Computed values

Cu<sub>2</sub>PbTe<sub>3</sub> (Imm2, No. 44) was studied in DFT (LDA) (remark: without LO-TO splitting), where its ω<sub>max</sub>(Γ) equals 196 cm^-1.
LuTaN<sub>2</sub>O (Fmm2, No. 42) was studied in DFT (LDA), where its average volume per atom equals 11.8 A^3/atom.
Pt<sub>3</sub>Au<sub>6</sub>ZnHg<sub>2</sub> (Cmm2, No. 35) (under biaxial strain of -2% in the (100) plane) was studied in HSEsol, where its density of electronic states g(E) within roughly 0.4 eV on either side of the Fermi level equals 0.241 states/eV per atom and its direction-averaged in-plane stress σ<sub>ip</sub> (positive for tension) equals -2.443 GPa.
Within PET-OMat-S (machine-learned potential), L12 Mn3Ge (Pm-3m) (-2% biaxial strain in the (001) plane) (remark: without LO-TO splitting) is found to have an ω<sub>max</sub>(Γ) of 316 cm^-1.
beta-Lu<sub>2</sub>Si<sub>2</sub>O<sub>7</sub> (+3% biaxial (100) strain at constant perpendicular cell length) was studied in DFT (PBEsol) (remark: without LO-TO splitting), where its ω<sub>max</sub>(Γ) equals 1049 cm^-1.
AlFeB<sub>2</sub>O<sub>6</sub> (R-3, No. 148) was studied in DFT (LDA) (remark: not the ground state), where its total magnetic moment per atom equals 0.50 μB per atom.
Hg<sub>6</sub>Se<sub>5</sub>Te (P3m1, No. 156) was studied in DFT (PBEsol), where its lowest optical-branch frequency at the BZ center (negative for an imaginary mode) equals 15.00 cm^-1.
Within HISS+SOC, Na<sub>2</sub>HfWO<sub>6</sub> (R-3, No. 148) (remark: without LO-TO splitting) is found to have an ω<sub>max</sub>(Γ) of 988 cm^-1.
Cs<sub>5</sub>AuS<sub>2</sub>Se (P4/mmm, No. 123) was studied in hybrid DFT (HSE06), where its m<sub>h</sub>* (harmonic average over directions) equals 1.290 m_e.
Within hybrid DFT (HSE06), HfMo<sub>2</sub>C<sub>2</sub>N (P3m1, No. 156) (remark: doubtful: it includes the strain energy of another functional's geometry) is found to have a heat of formation of -0.43 eV atom⁻¹.
SrN<sub>2</sub> (I4/mmm, No. 139) was studied in DFT (r2SCAN), where its density of electronic states g(E) within roughly 0.2 eV on either side of the Fermi level equals 0.502 states/eV per atom, its average Fermi velocity equals 5.217 10⁵ m/s, its isotropic shear modulus μ (Hill approximation) equals 38.75 GPa, its modulus of elasticity (Hill average) equals 99.78 GPa, its elastic constant C<sub>11</sub> equals 109.0 GPa and its elastic constant C<sub>12</sub> equals 68.72 GPa.
Within DFT (LDA), Li<sub>3</sub>AgBr<sub>4</sub> (I-42m, No. 121) is found to have a heat of formation of -1.45 eV atom⁻¹.